| crystal | space group | system | functional | computed lowest direct bandgap [eV] |
|---|---|---|---|---|
| O2SY2 | C2/c | on the lattice of Bi2O2S | hybrid DFT (HSE06) | 3.214 |